Computed values

LuRuGa<sub>2</sub> [P2<sub>1</sub>/m] by r²SCAN → ⟨q<sub>Bader</sub>⟩(Lu) 1.59 e, ⟨q<sub>Bader</sub>⟩(Ru) -1.13 e, ⟨q<sub>Bader</sub>⟩(Ga) -0.23 e
InZrTe<sub>2</sub> [P-3m1] by r2SCAN+rVV10 → ⟨q<sub>Bader</sub>⟩(In) 0.47 e, ⟨q<sub>Bader</sub>⟩(Zr) 1.64 e, ⟨q<sub>Bader</sub>⟩(Te) -1.05 e
YScIrO6 [P-31c] by r²SCAN → ⟨q<sub>Bader</sub>⟩(Y) 2.33 e, ⟨q<sub>Bader</sub>⟩(Sc) 2.11 e, ⟨q<sub>Bader</sub>⟩(Ir) 2.30 e, ⟨q<sub>Bader</sub>⟩(O) -1.12 e
BaAuGe [P6<sub>3</sub>/mmc] by r²SCAN → ⟨q<sub>Bader</sub>⟩(Ba) 1.33 e, ⟨q<sub>Bader</sub>⟩(Au) -0.92 e, ⟨q<sub>Bader</sub>⟩(Ge) -0.40 e
LaRhSn<sub>2</sub> [Cmcm] by r²SCAN → ⟨q<sub>Bader</sub>⟩(La) 1.50 e, ⟨q<sub>Bader</sub>⟩(Rh) -1.13 e, ⟨q<sub>Bader</sub>⟩(Sn) -0.19 e
KICl2 [P21/c] by r2SCAN+rVV10 → ⟨q<sub>Bader</sub>⟩(K) 0.87 e, ⟨q<sub>Bader</sub>⟩(I) 0.29 e, ⟨q<sub>Bader</sub>⟩(Cl) -0.58 e
HfPd<sub>5</sub>Cu<sub>2</sub> [I4/mmm] by r²SCAN → ⟨q<sub>Bader</sub>⟩(Hf) 1.87 e, ⟨q<sub>Bader</sub>⟩(Pd) -0.46 e, ⟨q<sub>Bader</sub>⟩(Cu) 0.21 e
LaNi<sub>3</sub>Sn<sub>2</sub> [P-62m] by r²SCAN → ⟨q<sub>Bader</sub>⟩(La) 1.51 e, ⟨q<sub>Bader</sub>⟩(Ni) -0.46 e, ⟨q<sub>Bader</sub>⟩(Sn) -0.07 e
Sc<sub>4</sub>GaSbO [Cmcm] by r²SCAN → ⟨q<sub>Bader</sub>⟩(Sc) 1.45 e, ⟨q<sub>Bader</sub>⟩(Ga) -2.22 e, ⟨q<sub>Bader</sub>⟩(Sb) -2.06 e, ⟨q<sub>Bader</sub>⟩(O) -1.53 e
Li<sub>2</sub>PtAl<sub>2</sub> [R-3m] by r²SCAN → ⟨q<sub>Bader</sub>⟩(Li) 0.84 e, ⟨q<sub>Bader</sub>⟩(Pt) -4.09 e, ⟨q<sub>Bader</sub>⟩(Al) 1.20 e
MgCrB<sub>4</sub> [Pbam] by r²SCAN → ⟨q<sub>Bader</sub>⟩(Mg) 1.71 e, ⟨q<sub>Bader</sub>⟩(Cr) 0.97 e, ⟨q<sub>Bader</sub>⟩(B) -0.67 e
Cs<sub>2</sub>Mg<sub>3</sub>SiAs<sub>4</sub> [C222] by r2SCAN+rVV10 → ⟨q<sub>Bader</sub>⟩(Cs) 0.77 e, ⟨q<sub>Bader</sub>⟩(Mg) 1.59 e, ⟨q<sub>Bader</sub>⟩(Si) 0.82 e, ⟨q<sub>Bader</sub>⟩(As) -1.78 e
C<sub>10</sub>H<sub>16</sub>I<sub>2</sub>N<sub>4</sub>S<sub>2</sub>Zn [P-1] by r2SCAN+rVV10 → ⟨q<sub>Bader</sub>⟩(N) -1.32 e, ⟨q<sub>Bader</sub>⟩(H) 0.08 e, ⟨q<sub>Bader</sub>⟩(Zn) 1.03 e, ⟨q<sub>Bader</sub>⟩(C) 0.37 e, ⟨q<sub>Bader</sub>⟩(S) 0.18 e, ⟨q<sub>Bader</sub>⟩(I) -0.57 e
Bi<sub>2</sub>O<sub>2</sub>(SO<sub>3</sub>) [P1] by r²SCAN → ⟨q<sub>Bader</sub>⟩(Bi) 1.98 e, ⟨q<sub>Bader</sub>⟩(S) 2.66 e, ⟨q<sub>Bader</sub>⟩(O) -1.32 e
LaZn<sub>3</sub>As<sub>3</sub> [P6<sub>3</sub>/mmc] by r²SCAN → ⟨q<sub>Bader</sub>⟩(La) 1.64 e, ⟨q<sub>Bader</sub>⟩(Zn) 0.58 e, ⟨q<sub>Bader</sub>⟩(As) -1.13 e
rhombohedral CuScO<sub>2</sub> by r²SCAN → ⟨q<sub>Bader</sub>⟩(Cu) 0.58 e, ⟨q<sub>Bader</sub>⟩(Sc) 2.09 e, ⟨q<sub>Bader</sub>⟩(O) -1.34 e
SnSeS [P6<sub>3</sub>mc] by r2SCAN+rVV10 → ⟨q<sub>Bader</sub>⟩(Sn) 1.53 e, ⟨q<sub>Bader</sub>⟩(Se) -0.68 e, ⟨q<sub>Bader</sub>⟩(S) -0.84 e
SnW2O8 [P2/c] by r²SCAN → ⟨q<sub>Bader</sub>⟩(Sn) 2.68 e, ⟨q<sub>Bader</sub>⟩(W) 3.09 e, ⟨q<sub>Bader</sub>⟩(O) -1.11 e
La6Ru3Ag [P21/m] by r²SCAN → ⟨q<sub>Bader</sub>⟩(La) 1.10 e, ⟨q<sub>Bader</sub>⟩(Ru) -1.79 e, ⟨q<sub>Bader</sub>⟩(Ag) -1.22 e
Mg2Zn3Al2 [C2/m] by r²SCAN → ⟨q<sub>Bader</sub>⟩(Mg) 1.54 e, ⟨q<sub>Bader</sub>⟩(Zn) -0.71 e, ⟨q<sub>Bader</sub>⟩(Al) -0.47 e
VCrB [Cmcm] by r²SCAN → ⟨q<sub>Bader</sub>⟩(V) 1.04 e, ⟨q<sub>Bader</sub>⟩(Cr) 0.00 e, ⟨q<sub>Bader</sub>⟩(B) -1.04 e
Ca3Ir2Ga2 [Pbcm] by r²SCAN → ⟨q<sub>Bader</sub>⟩(Ca) 1.35 e, ⟨q<sub>Bader</sub>⟩(Ir) -1.73 e, ⟨q<sub>Bader</sub>⟩(Ga) -0.29 e
Rb<sub>2</sub>NpPu<sub>2</sub>S<sub>6</sub> [C2/m] by r2SCAN+rVV10 → ⟨q<sub>Bader</sub>⟩(Rb) 0.82 e, ⟨q<sub>Bader</sub>⟩(Np) 2.02 e, ⟨q<sub>Bader</sub>⟩(Pu) 1.84 e, ⟨q<sub>Bader</sub>⟩(S) -1.22 e
KCuZrTe2S [Cmcm] by r2SCAN+rVV10 → ⟨q<sub>Bader</sub>⟩(K) 0.80 e, ⟨q<sub>Bader</sub>⟩(Cu) 0.31 e, ⟨q<sub>Bader</sub>⟩(Zr) 1.90 e, ⟨q<sub>Bader</sub>⟩(Te) -0.93 e, ⟨q<sub>Bader</sub>⟩(S) -1.16 e